DFT results

Crystal & Case & Method & Remark & Result \\
\hline
Pm$\bar{3}$m HoRh(110)/F$\bar{4}$3m AlP(110) & - & r2SCAN+rVV10 with HSE06 band edges & this method failed a lab check: a barrier's change between two metals on one substrate; 4f levels left out & n-type SBH 0.44 eV; p-type SBH 1.82 eV \\
R-3c Ti2O3(0001) on I-42d CuBS2(103) & - & r2SCAN+rVV10 with HSE06 band edges & this method failed a lab check: a barrier's change between two metals on one substrate & n-type SBH 1.42 eV; p-type SBH 1.32 eV \\
Be in place of In at the interface of TiN(001) on InP(001) & 1.43×10¹⁴ per cm² & HSE06 hybrid DFT & the Fermi level reaches a band edge; an idealized interface; the same calculation in r2SCAN failed its lab check on Si and Ge & electron Schottky barrier height 1.23 eV; p-type Schottky barrier height 0.12 eV \\
YGa/AlN(000$\bar{1}$) interface & - & r2SCAN with HSE06 band edges & this method failed its lab check & n-type SBH 2.16 eV; p-type SBH 3.44 eV \\
Fm-3m ZrN(100) on P213 RuSi(100) & - & r2SCAN+rVV10 with HSE06 band edges & this method failed a lab check: a barrier's change between two metals on one substrate & n-type SBH 0.44 eV; p-type SBH 0.26 eV \\
SrSi/AlN(0001) interface & - & r2SCAN with HSE06 band edges & this method failed its lab check & n-type SBH 1.71 eV; p-type SBH 3.90 eV \\
C$_{49}$-TiSi$_2$/Si(110) interface & - & r2SCAN with HSE06 band edges & this method failed its lab check & n-type SBH 0.43 eV; p-type SBH 0.69 eV \\
P4/mbm Hf$_3$Ge$_2$(100)/I4/mmm Ca$_4$As$_2$O(001) & - & r2SCAN+rVV10 with HSE06 band edges & this method failed a lab check: a barrier's change between two metals on one substrate & n-type SBH 0.35 eV; p-type SBH 1.51 eV \\
Ta(110)/zircon-type HfSiO$_4$(100) & - & r2SCAN+rVV10 with HSE06 band edges & - & n-type SBH 2.45 eV \\
Pm-3m FeNi3(100) on Pnma Sr3GeO(010) & - & r2SCAN+rVV10 with HSE06 band edges & this method failed a lab check: a barrier's change between two metals on one substrate & n-type SBH 1.02 eV; p-type SBH -0.36 eV \\
Er$_3$Si$_5$/Si(001) interface, with Al segregation & - & r2SCAN with HSE06 band edges & this method failed its lab check; 4f levels left out & n-type SBH 0.21 eV; p-type SBH 0.91 eV \\
Pm$\bar{3}$m YAg(110)/F$\bar{4}$3m GaN(110) & - & r2SCAN+rVV10 with HSE06 band edges & this method failed a lab check: a barrier's change between two metals on one substrate & n-type SBH 0.84 eV; p-type SBH 2.16 eV \\